DFT results

Calculations on wurtzite CdS (+2% uniaxial strain along [0001], other dimensions held) with PBEsol (remark: doubtful) yield a static permittivity of 9.9. When unstrained CdS (P63mc) is measured, the static permittivity is 9.4. With PBEsol, we obtain for CuRh3 (P4/mmm) a density of states within about 0.2 eV of the Fermi level of 1.023 states/eV per atom, a mean Fermi velocity of 3.849 10⁵ m/s, a shear modulus (Hill average) of 128.9 GPa, a Young's modulus (Hill average) of 330.6 GPa, an elastic constant C11 of 451.4 GPa and an elastic constant C12 of 130.4 GPa. With PBEsol, we obtain for Ca6SeS4 (C2/m) a shear modulus (Hill average) of 34.28 GPa, a Young's modulus (Hill average) of 83.79 GPa, a highest zone-centre vibration of the computed cell of 261.2 cm⁻¹, an energy of mixing from Ca6S5 and Ca6Se5 in the C2/m structure of 3.805 meV/atom, a Poisson's ratio (Hill average) of 0.222 and a longitudinal speed of sound in a polycrystal of 5.925 km/s. With vdW-DF2, we obtain for HfScCu (#129) an energy of formation of -0.17 eV per atom. With SevenNet-0 (machine-learned potential), we obtain for CaRhCoP2 (#119) a lowest optical phonon at the zone centre (negative if imaginary) of 107.6 cm⁻¹. Calculations on Na2KPS4 (I-42m) with SG4 yield a volume of 24.7 Å³ per atom. With r2SCAN+D3(BJ), we obtain for rhombohedral Bi2Te3 (#166) (+3% uniaxial strain along [11-20], other dimensions held) a calculated smallest direct gap of 0.607 eV. As measured, unstrained Bi2Te3 (R-3m) has a smallest direct gap of 0.18 eV. Calculations on MgGeSe2 (#164) with HLE17 yield a calculated smallest direct gap of 1.451 eV. With HSE06, we obtain for PbSnSSe (#160) a calculated smallest direct gap of 0.303 eV. With LDA+U, we obtain for Ag2TeI6 (#148) a calculated band gap of 1.43 eV. Calculations on Ba2SrV2O8 (#166) with revPBE0 yield an elastic constant C44 of 26.71 GPa, a highest zone-centre vibration of the computed cell of 921.2 cm⁻¹, a Poisson's ratio (Hill average) of 0.320, a longitudinal speed of sound in a polycrystal of 4.778 km/s, a transverse speed of sound in a polycrystal of 2.456 km/s and an elastic Debye temperature of 326.4 K. Calculations on Sc2Se3 (Pnma) with vdW-DF3-opt2 yield a volume of 21.1 Å³ per atom.